Calculated properties

formula & symmetry & system & method & result \\
\hline
HfN & Fm-3m & Cr migration by the vacancy mechanism, on Hf's site, paired with a vacancy of Hf & RPBE on r2SCAN geometries & m_Cr at the TS 2.06 μ_B \\
Re & P6$_{3}$/mmc, hexagonal & Cr substituting for Re at the I2 intrinsic stacking fault on (0001) & DFT (r2SCAN) & magnetic moment of Cr at the site nearest the fault plane 1.88 μ_B; μ(Cr) far from the fault 2.19 μ_B \\